compound & space group & case & functional & remark & result \\
\hline
GeNbCSn & P3m1 & - & LAK & doubtful: it includes the strain energy of another functional's geometry & energy of formation 0.76 eV per atom \\
Mg3Sb2 & P-3m1 & -2.25% biaxial strain in the (0001) plane & MACE-MPA-0+D3(BJ) (machine-learned potential) & - & energy relative to the unstrained cell 7.368 meV/atom; mean in-plane stress, positive in tension -2.114 GPa \\
tungsten ditelluride & - & sheet, uniaxial ΔL/L$_{0}$ = -1.6% along the in-plane direction orthogonal to a shortest lattice vector & DFT (PBEsol) & without LO-TO splitting & top optical phonon 249 cm⁻¹ \\
Sn$_{2}$CO & R$\bar{3}$m & - & DFT (PBEsol) & - & energy of formation 0.19 eV per atom \\
rock-salt magnesium selenide & - & - & PBEsol+SOC & - & mean electron mass 0.28 electron masses \\
zirconium diselenide & Fm$\bar{3}$m & - & MACE-MPA-0 (machine-learned potential) & - & energy of formation -1.05 eV per atom \\
MgCdGe$_{2}$P$_{4}$ & I$\bar{4}$ & biaxially strained by -2.4% in the (001) plane & PET-OMat-S (machine-learned potential) & - & energy relative to the unstrained cell 7.775 meV/atom; mean in-plane stress, positive in tension -2.309 GPa \\
TaNb$_{4}$N$_{5}$ & P$\bar{6}$m2 & biaxially strained by -2.4% in the (11$\bar{2}$0) plane & MACE-MPA-0 (machine-learned potential) & - & volume 10.6 Å³ per atom \\
SeSi3O8 & C2 & - & MACE-MPA-0 (machine-learned potential) & - & shear modulus (Hill average) 32.38 GPa; Young's modulus (Hill average) 67.16 GPa; Poisson's ratio (Hill average) 0.037; longitudinal speed of sound in a polycrystal 5.021 km/s; transverse speed of sound in a polycrystal 3.481 km/s; elastic Debye temperature 456.1 K \\
CrFe$_{2}$ & Fmmm & biaxially strained by +1% in the (001) plane & MEAM (force field) & - & energy relative to the unstrained cell 2.521 meV/atom; mean in-plane stress, positive in tension 3.350 GPa \\
In$_{5}$P$_{4}$As & Imm2 & +3% [010] uniaxial strain, lateral dimensions fixed & SevenNet-l3i5 (machine-learned potential) & - & energy relative to the unstrained cell 7.454 meV/atom; uniaxial stress, positive in tension 2.847 GPa \\
Mg3ZnO4 & R-3m & +0.5% uniaxial strain along [11-20] & rigid-ion Morse (force field) & - & energy relative to the unstrained cell 0.191 meV/atom; uniaxial stress, positive in tension 1.297 GPa \\